Simulation summary

With r2SCAN-D4//ωB97X-D3(BJ), we obtain for the gas-phase dissociative ionization e⁻ + InF3(NHMe2) → InF2(NHMe2) + F⁺ + 2 e⁻ (remark: not checked against measurements) an Eth (thermochemical, 0 K) of 22.26 eV. Calculations on the gas-phase dissociative ionization e⁻ + GaMePh → GaPh⁺ + CH3 + 2 e⁻ with r2SCAN-D4//ωB97X-D3(BJ) (remark: not checked against measurements) yield an Eth (thermochemical, 0 K) of 8.90 eV. With ωB97M-V//ωB97X-D3(BJ), we obtain for the gas-phase dissociative ionization e⁻ + SiF3(dmp) → SiF2(dmp)⁺ + F + 2 e⁻ (dmp: 3-dimethylaminopropyl) (remark: not checked against measurements) an Eth (thermochemical, 0 K) of 11.24 eV. Calculations on the dissociative (e,2e) reaction of gas-phase CrOF leading to neutral CrO and the F⁺ ion with CCSD(T)//ωB97X-D3(BJ) (remark: not checked against measurements; some of this molecule's thresholds have a large triples correction) yield an Eth (thermochemical, 0 K) of 23.16 eV. Calculations on Cl atom elimination from InClI2 upon gas-phase electron capture to leave the InI2⁻ anion with r2SCAN-D4//ωB97X-D3(BJ) (remark: not checked against measurements) yield an Eth (thermochemical, 0 K) of 0.38 eV. Calculations on dissociative electron attachment to gas-phase W(PF3) giving W⁻ + PF3 with ωB97M-V//ωB97X-D3(BJ) (remark: not checked against measurements; includes a large, rough spin-orbit shift; a ground state's spin is unsure) yield an Eth (thermochemical, 0 K) of -0.27 eV. With B2GP-PLYP-D3(BJ)//ωB97X-D3(BJ), we obtain for e + AlH3(PH3) → PH3 + AlH3+ + 2e (dissociative ionization, gas phase) (remark: not checked against measurements) an Eth (thermochemical, 0 K) of 10.91 eV. Calculations on the gas-phase dissociative ionization e⁻ + Mo(NH3) → Mo + NH3⁺ + 2 e⁻ with PBE0-D3(BJ)//ωB97X-D3(BJ) (remark: not checked against measurements; a ground state's spin is unsure) yield an Eth (thermochemical, 0 K) of 10.26 eV. Calculations on the gas-phase ion-pair formation e⁻ + TiCp(NH2)2 → Ti(NH2)2⁺ + Cp⁻ + e⁻ with PBE0-D3(BJ)//ωB97X-D3(BJ) (remark: not checked against measurements) yield an Eth (thermochemical, 0 K) of 8.75 eV. Calculations on the electron-induced dipolar dissociation of gaseous MoO(NH2) into MoO⁺ and NH2⁻ with ωB97M-V//ωB97X-D3(BJ) (remark: not checked against measurements; a ground state's spin is unsure) yield an Eth (thermochemical, 0 K) of 10.88 eV. With ωB97M-V//ωB97X-D3(BJ), we obtain for Cl atom elimination from IrFCl3 upon gas-phase electron capture to leave the IrFCl2⁻ anion (remark: not checked against measurements) an Eth (thermochemical, 0 K) of -1.14 eV. Calculations on the gas-phase dissociative electron attachment e⁻ + HfCl2(NH2) → HfCl2⁻ + NH2 with CCSD(T)//ωB97X-D3(BJ) (remark: not checked against measurements) yield an Eth (thermochemical, 0 K) of 3.13 eV. Calculations on the gas-phase dissociative ionization e⁻ + Mo(cod)(CO)2 → Mo(CO)2 + cod⁺ + 2 e⁻ (cod: 1,5-cyclooctadiene) with ωB97M-V//ωB97X-D3(BJ) (remark: not checked against measurements; a ground state's spin is unsure) yield an Eth (thermochemical, 0 K) of 11.39 eV. With CCSD(T)//ωB97X-D3(BJ), we obtain for the gas-phase dissociative electron attachment e⁻ + Ir(NMe2) → Ir + NMe2⁻ (remark: not checked against measurements) an Eth (thermochemical, 0 K) of 2.38 eV. With B2GP-PLYP-D3(BJ)//ωB97X-D3(BJ), we obtain for the gas-phase dissociative ionization e⁻ + SiF(OMe) → SiF⁺ + OCH3 + 2 e⁻ (remark: not checked against measurements) an Eth (thermochemical, 0 K) of 12.30 eV. With B2GP-PLYP-D3(BJ)//ωB97X-D3(BJ), we obtain for the gas-phase ion-pair formation e⁻ + CBr3I → CBr3⁺ + I⁻ + e⁻ (remark: not checked against measurements) an Eth (thermochemical, 0 K) of 6.51 eV.